Crystal	Space group	System	Functional	Remark	Result
AuAg₂SiSe₄	I-42m	aluminum at the silicon position, 1 out of 4	SG4	-	density of electronic states g(E) within roughly 0.4 eV on either side of the Fermi level 0.498 states/eV per atom
AuCu6Ga	P-6m2	-	DFT-PBEsol	-	density of electronic states g(E) within roughly 0.4 eV on either side of the Fermi level 0.273 states/eV per atom
Sc₅Sb₄Bi	Immm	tin at the antimony position (site 2 of 2), 25% Sn substitution	optB88-vdW	-	density of electronic states g(E) within roughly 0.4 eV on either side of the Fermi level 0.357 states/eV per atom
Sc₉Hf₆As₂N₁₀	Cm	two dopants in close proximity	r²SCAN+SOC	-	density of electronic states g(E) within roughly 0.4 eV on either side of the Fermi level 0.320 states/eV per atom
L12 TiPt₃	Pm-3m	cerium at the titanium position, 1 out of 8	LDA+U	-	density of electronic states g(E) within roughly 0.4 eV on either side of the Fermi level 1.064 states/eV per atom
La2RhAl4Ge2	C2/m	neutral Ge vacancy, 36-atom cell	DFT-HSE06	-	density of electronic states g(E) within roughly 0.4 eV on either side of the Fermi level 0.354 states/eV per atom
Ti₈GaC₄	I4/m	-	DFT-r2SCAN	-	density of electronic states g(E) within roughly 0.4 eV on either side of the Fermi level 0.555 states/eV per atom
Y2BiPS2	P-4m2	-	DFT (LDA)	doubtful	density of electronic states g(E) within roughly 0.4 eV on either side of the Fermi level 0.082 states/eV per atom
ScIBr	P2₁/m	sulfur at the bromine position, 1 out of 8	DFT (LDA)	-	density of electronic states g(E) within roughly 0.4 eV on either side of the Fermi level 0.698 states/eV per atom
Yb₃Si₅	P31m	germanium at the silicon position (3-fold site), 1 out of 15	BEEF-vdW	doubtful	density of electronic states g(E) within roughly 0.4 eV on either side of the Fermi level 0.377 states/eV per atom
Nb₂WTiO₈	Cmmm	-	DFT-PBEsol	-	density of electronic states g(E) within roughly 0.4 eV on either side of the Fermi level 0.491 states/eV per atom; GH 98.89 GPa; aggregate Young's modulus Y (VRH) 262.9 GPa; Voigt-Reuss-Hill Poisson ratio ν_VRH 0.330; longitudinal wave velocity of the polycrystalline aggregate 7.598 km/s; shear sound speed (polycrystalline) 3.832 km/s
Fe₅Co₃B₈	Pmm2	-	DFT-HSE06	-	density of electronic states g(E) within roughly 0.4 eV on either side of the Fermi level 0.236 states/eV per atom; near-EF spin polarization -25.82 %; largest atomic spin magnetic moment 2.506 μ_B